Simulation summary

Task: estimate the r2SCAN with semicore states result for an In atom (bonded to 5 O at 2.06 to 2.30 Å) in amorphous In-Ga oxide (In:Ga = 1:1) (defect-free, quenched sample 2) (remark: such values missed their lab check, which had only other elements; a learned potential made the glass).
Answer: ¹¹⁵In C_Q -344 MHz

Task: estimate the HSE06 on r2SCAN geometries result for an In atom (bonded to 7 O; 2.92 Å from the defect) at interstitial H (charge -1; as a hydroxyl; nearest metals Zn at 2.5 Å, Ga at 2.7 Å, Ga at 2.8 Å, Zn at 2.8 Å and In at 2.9 Å) in non-crystalline InGaZnO4 formed by cooling at 3 kelvin per picosecond (remark: such values missed their lab check, which had only other elements; a learned potential made the glass; metals trap two of the electrons, and in HSE06 such forms are almost never as stable as charge +1).
Answer: ¹¹⁵In C_Q -132 MHz

Q: What does r2SCAN with semicore states give for an In atom (bonded to 6 O at 2.16 to 2.26 Å) in amorphous In-Ga-Zn oxide (In:Ga:Zn = 2:1:1) (defect-free, quenched sample 2) (remark: such values missed their lab check, which had only other elements; a learned potential made the glass)?
A: The ¹¹⁵In C_Q is 80 MHz.

Q: What does LAK on r2SCAN geometries give for an In atom (bonded to 6 O; 3.60 Å from the defect) at an O vacancy (charge +2; the missing O was bonded to 2 In and 2 Zn; nearest metals Zn at 2.2 Å, In at 2.4 Å, In at 2.5 Å, Zn at 2.7 Å and Ga at 3.4 Å) in amorphous multicomponent oxide with In, Ga and Zn cations in a mole ratio of 3:1:1 (remark: such values missed their lab check, which had only other elements; a learned potential made the glass)?
A: The ¹¹⁵In C_Q is -112 MHz.

Q: What does HSE06 on r2SCAN geometries give for an In atom (bonded to 5 O; to 6 O without the defect; 1.94 Å from the defect) at an O vacancy (charge 0; the missing O was bonded to 3 In and 1 Zn; nearest metals In at 1.9 Å, In at 2.0 Å, In at 2.4 Å, Zn at 2.7 Å and Ga at 3.6 Å) in amorphous multicomponent oxide with In, Ga and Zn cations in a mole ratio of 4:1:1 (remark: such values missed their lab check, which had only other elements; a learned potential made the glass; it may ionize in a larger cell)?
A: The ¹¹⁵In C_Q is -156 MHz.

Task: estimate the r²SCAN result for an In atom (bonded to 5 O; to 6 O without the defect; 2.38 Å from the defect) at an O vacancy (charge +2; the missing O was bonded to 2 In, 1 Ga and 1 Zn; nearest metals Ga at 1.7 Å, Zn at 2.1 Å, In at 2.4 Å, In at 2.5 Å and In at 3.5 Å) in amorphous multicomponent oxide with In, Ga and Zn cations in a mole ratio of 2:3:1 (remark: such values missed their lab check, which had only other elements; a learned potential made the glass; includes a lasting rearrangement of the glass).
Answer: ¹¹⁵In C_Q -303 MHz and η_Q 0.66

Task: estimate the LAK on r2SCAN geometries result for an In atom (bonded to 6 O and 1 H; to 5 O without the defect; 2.06 Å from the defect) at interstitial H (charge -1; as H on metal; nearest metals In at 1.9 Å, In at 2.1 Å, Ga at 2.2 Å, Zn at 3.0 Å and Zn at 3.1 Å) in amorphous multicomponent oxide with In, Ga and Zn cations in a mole ratio of 5:1:3 (remark: such values missed their lab check, which had only other elements; a learned potential made the glass; usually not the lowest form at this charge).
Answer: ¹¹⁵In C_Q -160 MHz

Task: estimate the r²SCAN result for an In atom (bonded to 5 O; 3.20 Å from the defect) at interstitial H (charge -1; as a hydroxyl; nearest metals Ga at 2.4 Å, In at 2.6 Å, In at 2.7 Å, In at 3.2 Å and In at 3.2 Å) in amorphous multicomponent oxide with In, Ga and Zn cations in a mole ratio of 2:2:1 (remark: such values missed their lab check, which had only other elements; a learned potential made the glass; metals trap two of the electrons, and in HSE06 such forms are almost never as stable as charge +1; includes a lasting rearrangement of the glass).
Answer: ¹¹⁵In C_Q 298 MHz and η_Q 0.32